Calculated properties

crystal, symmetry, case, theory, remark, result
arsenopyrite-type FeAsSe(110), -, 11.8 Å film, PBEsol, doubtful, γ_surf 1.68 J/m^2
VSn2TaSe8, "P2/m, #10", "Bi_Se center (next to 1 Sn and 2 Ta), 1 in 16", HSE06+D3(BJ), -, net magnetic moment of the simulation cell (spin only) 3.667 μB; largest local spin magnetic moment μ_spin 1.797 μB
Pt3B2(10-10), "R-3c, #167", 6.8 Å film, HSE06, -, DOS within ~0.2 eV of EF 0.322 states/eV per atom
NiCu4Ag2Zn, "P4/mmm, #123", -, LDA, -, calculated band-gap energy 0.00 eV
PdSnSe3, -, sheet, LDA, -, WF 5.33 eV
Ga6AlAsSb6, "Imm2, #44", "Al_i× center, 28-atom cell, from the pure elements", rev-vdW-DF2, doubtful: it includes the strain energy of another functional's geometry, E_f 2.14 eV
Ni2PdSi4, Cm, -, PBEsol, -, calculated band-gap energy 0.00 eV
CdZn4S2Te3(11-20), "R3m, #160", 4.2 Å film, LDA, -, ionisation energy 5.88 eV